Computed values

Y6AlGaN8 (C2/m) was studied in GGA-PBE, where its mean distance from the Al site to its 6 nearest neighbours equals 2.235 Å.